Sr3Al2SnGe (strontium aluminum tin germanide) (Imm2, No. 44) / SevenNet-0 (machine-learned potential) / lowest Γ-point phonon frequency excluding acoustic modes (imaginary reported as negative) 43.11 cm-1